compound  system  theory  remark  I<sub>IR</sub> per cell (E ⊥ surface) [km/mol]
α-cristobalite SiO2(101) with 4.9 single silanols per nm²  band of the Si-O stretch of OH bonded to Si (mixed with the bend of OH bonded to Si; motion of the slab's own bonds; the lower in wavenumber of 2 such; one mode per cell) at the reacting site after the step O-HfCl3* + iPrOH → O-HfCl2(OiPr)* + HCl (earlier: HfCl4 binds at O-H and loses Cl as HCl), 1.6 nm² cell  PBEsol  not checked against measurements; another conformer than in r2SCAN+rVV10; the product may have lower forms  62
Ge(100)-2×1 saturated with one SH and one H per dimer (SH groups aligned on one side of the row)  band of the Hf-Cl stretch of Cl bonded to Hf (the lower in wavenumber of 2 such; one mode per cell) at the reacting site after the step S-H* + HfCl4 → S-HfCl3* + HCl, 1.3 nm² cell  PBEsol  not checked against measurements; the product may have lower forms  0.6
otherwise H-terminated Si(001)-2×1  band of the antisymmetric deformation of SiH3 bonded to Si (4 modes per cell) at the reacting site after the step Si2H6(g) → SiH3* + SiH3* (at the two atoms of one dimer (bare Si and bare Si)), 2.4 nm² cell  r²SCAN+rVV10  not checked against measurements; the product may have lower forms  4.7
clean (0001) surface of ruthenium  band of the umbrella of CH3 bonded to Pt (the higher in wavenumber of 2 such; one mode per cell) at the reacting site after the step Pt(MeCp)Me3 → C9H15Pt* + H* (Pt(MeCp)Me3 dissociates at a C-H bond of the ring's methyl), 1.0 nm² cell  PBEsol  not checked against measurements; the product may have lower forms  18